Compound & Space group & Case & Theory & Result \\
\hline
Ca3GaAs3 & Pnma & at 600 K & DFT (r2SCAN) & median speed of heat-carrying phonons along the lowest-κ direction 2.0 km/s; median phonon scattering time for heat-carrying modes in the direction of poorest heat conduction 4.2 ps \\
Rb2P2S6 & Immm & at 300 K & r2SCAN+rVV10 & median speed of the phonons responsible for heat conduction along the easiest heat-flow direction 2.0 km/s; median heat-carrier lifetime in the most thermally conductive direction 3.3 ps \\
Sr4MgSi2N6 & Fddd & at 300 K & DFT (r2SCAN) & median speed of heat-carrying phonons along the lowest-κ direction 2.0 km/s; median phonon scattering time for heat-carrying modes in the direction of poorest heat conduction 4.7 ps \\
trigonal WTeSe & P$\bar{3}$m1 & T/K = 600 & r2SCAN+rVV10 & median speed of the phonons responsible for heat conduction along the easiest heat-flow direction 1.9 km/s; median heat-carrier lifetime in the most thermally conductive direction 23 ps \\
orthorhombic Ba$_{2}$YInTe$_{5}$ & Cmc2$_{1}$ & T/K = 300 & r2SCAN+rVV10 & median speed of the phonons responsible for heat conduction along the easiest heat-flow direction 1.2 km/s; median heat-carrier lifetime in the most thermally conductive direction 12 ps \\
K2Ni3S4 & Fddd & at 300 K & DFT (r2SCAN) & median speed of heat-carrying phonons along the lowest-κ direction 1.4 km/s; median phonon scattering time for heat-carrying modes in the direction of poorest heat conduction 11 ps \\
orthorhombic SrTb$_{2}$O$_{4}$ & Pnma & T/K = 600 & DFT (r2SCAN) & median speed of heat-carrying phonons along the lowest-κ direction 2.1 km/s; median phonon scattering time for heat-carrying modes in the direction of poorest heat conduction 7.2 ps \\
orthorhombic In$_{2}$Ga$_{3}$As$_{3}$S$_{3}$ & Pmm2 & T/K = 600 & r2SCAN+rVV10 & median speed of heat-carrying phonons along the lowest-κ direction 1.2 km/s; median phonon scattering time for heat-carrying modes in the direction of poorest heat conduction 11 ps \\
orthorhombic BaSc$_{2}$S$_{4}$ & Pnma & T/K = 600 & DFT (r2SCAN) & median speed of the phonons responsible for heat conduction along the easiest heat-flow direction 1.8 km/s; median heat-carrier lifetime in the most thermally conductive direction 2.8 ps \\
orthorhombic silver antimony sulfide (AgSbS$_{2}$) & Pnma & T/K = 300 & r2SCAN+rVV10 & median speed of heat-carrying phonons along the lowest-κ direction 1.0 km/s; median phonon scattering time for heat-carrying modes in the direction of poorest heat conduction 5.6 ps \\
orthorhombic Ba$_{3}$Al$_{2}$N$_{4}$ & Pnna & T/K = 600 & DFT (r2SCAN) & median speed of heat-carrying phonons along the lowest-κ direction 1.6 km/s; median phonon scattering time for heat-carrying modes in the direction of poorest heat conduction 3.2 ps \\
α-mercurous molybdate & - & T/K = 300 & r2SCAN+rVV10 & median speed of the phonons responsible for heat conduction along the easiest heat-flow direction 2.0 km/s; median heat-carrier lifetime in the most thermally conductive direction 15 ps \\